Simulation summary

W2V2S7Se (Cm) was studied in BEEF-vdW, where its average DOS within approximately ±0.4 eV of the Fermi level equals 0.267 states/eV per atom, its spin polarization P close to the Fermi level equals -38.15 % and its largest single-site spin moment (m_max) equals 0.814 μ_B.
Substitutional phosphorus on the carbon site (next to 4 Hf and 2 Zr) in HfZr2C3 (I4/mmm) (1 in 15) was studied in MS0, where its average DOS within approximately ±0.4 eV of the Fermi level equals 0.148 states/eV per atom.
Within HSE06+D3(BJ), substitutional germanium on the tellurium site (6-fold site) in Bi2Te3-type indium(III) telluride (R-3m) (1 in 21) is found to have an average DOS within approximately ±0.4 eV of the Fermi level of 0.306 states/eV per atom.
Substitutional vanadium on the titanium site in YTi2Co3 (P4/mmm) (1 in 8) was studied in SOGGA, where its average DOS within approximately ±0.4 eV of the Fermi level equals 1.001 states/eV per atom, its spin polarization P close to the Fermi level equals 3.18 %, its total magnetization of the cell equals 6.54 μ_B and its largest single-site spin moment (m_max) equals 0.814 μ_B.
Substitutional antimony on the iridium site in A15 V3Ir (Pm-3n) (1 in 8) was studied in HSE12s, where its average DOS within approximately ±0.4 eV of the Fermi level equals 0.553 states/eV per atom.
ZrTaW14 (Cmmm) was studied in PBEsol, where its average DOS within approximately ±0.4 eV of the Fermi level equals 0.418 states/eV per atom.
Within PBEsol, a neutral Fe-on-Pt antisite in FeRh2Pt (P4/mmm) (32-atom cell) is found to have an average DOS within approximately ±0.4 eV of the Fermi level of 1.044 states/eV per atom, a spin polarization P close to the Fermi level of 7.84 %, a total magnetization of the cell of 33.16 μ_B and a largest single-site spin moment (m_max) of 3.125 μ_B.
MoCo4Pt (F-43m) was studied in PBEsol, where its average DOS within approximately ±0.4 eV of the Fermi level equals 1.478 states/eV per atom, its spin polarization P close to the Fermi level equals -43.90 % and its largest single-site spin moment (m_max) equals 0.752 μ_B.
Within PBEsol, substitutional rhenium on the manganese site in Mn2Fe2Co (I4/mmm) (1 in 10) is found to have an average DOS within approximately ±0.4 eV of the Fermi level of 1.138 states/eV per atom, a spin polarization P close to the Fermi level of 14.85 %, a total magnetization of the cell of 43.72 μ_B and a largest single-site spin moment (m_max) of 2.580 μ_B.
Within r2SCAN+rVV10, substitutional zinc on the silicon site (next to 1 Ir, 1 Si and 7 Y) in Y2IrSi2 (C2/m) (1 in 12) (remark: doubtful: the average over energy may be far from the value at the Fermi level itself, and can even change the other way) is found to have an average DOS within approximately ±0.4 eV of the Fermi level of 0.535 states/eV per atom.
Within BLYP, substitutional aluminum on the nickel site in Ni2Si3 (P63/mmc) (1 in 12) is found to have an average DOS within approximately ±0.4 eV of the Fermi level of 0.283 states/eV per atom.
Within PBEsol, substitutional platinum on the gold site (next to 2 Au, 2 In and 3 Sn) in Au4InSn2 (Pbam) (1 in 16) (remark: doubtful) is found to have an average DOS within approximately ±0.4 eV of the Fermi level of 0.328 states/eV per atom.
Zn7Ga3 (P-1) was studied in mBEEF, where its average DOS within approximately ±0.4 eV of the Fermi level equals 0.254 states/eV per atom.
Zn substituting for Pt (next to 8 Pt and 4 Rh) in Rh3Pt5 (I4/mmm) (20% Zn) was studied in r2SCAN+SOC, where its average DOS within approximately ±0.4 eV of the Fermi level equals 1.009 states/eV per atom.
Pt substituting for Ru (site 4 of 4) in Ru7Ni3 (P-6m2) (14.3% Pt) was studied in PBEsol, where its average DOS within approximately ±0.4 eV of the Fermi level equals 1.142 states/eV per atom, its spin polarization P close to the Fermi level equals -19.53 %, its total magnetization of the cell equals 1.269 μ_B and its largest single-site spin moment (m_max) equals 0.599 μ_B.
A neutral missing cobalt atom in Ru2CoNiAl4 (P4/mmm) (32-atom cell) was studied in OFR2 (remark: doubtful: the average over energy may be far from the value at the Fermi level itself, and can even change the other way), where its average DOS within approximately ±0.4 eV of the Fermi level equals 0.330 states/eV per atom.
Within GFN1-xTB (tight binding), substitutional antimony on the sulfur site (site 7 of 7) in Nb2W2S7Se (P3m1) (4.76% Sb) (remark: doubtful: it relaxed to a cell whose proportions differ from the given one's by over 8%) is found to have an average DOS within approximately ±0.4 eV of the Fermi level of 0.631 states/eV per atom.
Within HISS, Cu14AlSn (Amm2) is found to have an average DOS within approximately ±0.4 eV of the Fermi level of 0.217 states/eV per atom.
Sr4CaB3PN5 (Pm) (middle pair) was studied in BEEF-vdW, where its average DOS within approximately ±0.4 eV of the Fermi level equals 0.046 states/eV per atom.
Substitutional silver on the lead site in PtPb2 (I4/mcm) (1 in 16) was studied in HSE06, where its average DOS within approximately ±0.4 eV of the Fermi level equals 0.418 states/eV per atom.
Within PBEsol, Hf substituting for Ta in TiTa2Ge3Si3 (C2) (16.7% Hf) is found to have an average DOS within approximately ±0.4 eV of the Fermi level of 0.275 states/eV per atom.
A neutral missing cadmium atom (site 4 of 4) in Cd4SnS3Te2 (Cm) (30-atom cell) was studied in PBEsol, where its average DOS within approximately ±0.4 eV of the Fermi level equals 0.233 states/eV per atom.
Substitutional zinc on the platinum site in ordered W0.5Mo0.5Pt (P4/mmm) (1 in 16) was studied in HSE06, where its average DOS within approximately ±0.4 eV of the Fermi level equals 0.496 states/eV per atom.
Ta2ReS5Se (Cm) was studied in OFR2, where its average DOS within approximately ±0.4 eV of the Fermi level equals 0.411 states/eV per atom.
A neutral missing indium atom in Ti6PdIn (Pm-3) (32-atom cell) was studied in LDA, where its average DOS within approximately ±0.4 eV of the Fermi level equals 1.428 states/eV per atom.
Mg2HfZr3N6 (C2/m) was studied in vdW-DF3-opt2, where its average DOS within approximately ±0.4 eV of the Fermi level equals 0.221 states/eV per atom.
Substitutional titanium on the chromium site (next to 8 Au and 4 Cr) in Cr3Au5 (Cmmm) (1 in 12) was studied in r2SCAN (remark: not the ground state; doubtful), where its average DOS within approximately ±0.4 eV of the Fermi level equals 0.548 states/eV per atom, its spin polarization P close to the Fermi level equals 27.77 %, its total magnetization of the cell equals 46.13 μ_B and its largest single-site spin moment (m_max) equals 3.973 μ_B.
La substituting for Y in MgYCu2 (Fm-3m) (1 in 8) was studied in r2SCAN+SOC, where its average DOS within approximately ±0.4 eV of the Fermi level equals 0.624 states/eV per atom.
aluminum monosulfide (Fm-3m) was studied in MS2, where its average DOS within approximately ±0.4 eV of the Fermi level equals 0.367 states/eV per atom.
Substitutional zinc on the silver site (next to 11 Ag and 1 As) in Ag8As (I4/mmm) (1 in 24) was studied in PBEsol, where its average DOS within approximately ±0.4 eV of the Fermi level equals 0.304 states/eV per atom.
Within TASK, substitutional carbon on the nitrogen site (site 3 of 4) in ordered Zr0.375Ti0.625N (R-3m) (12.5% C) is found to have an average DOS within approximately ±0.4 eV of the Fermi level of 0.342 states/eV per atom.
Si substituting for C in Y6In2C (Fm-3m) (1 in 4) was studied in r2SCAN, where its average DOS within approximately ±0.4 eV of the Fermi level equals 0.691 states/eV per atom.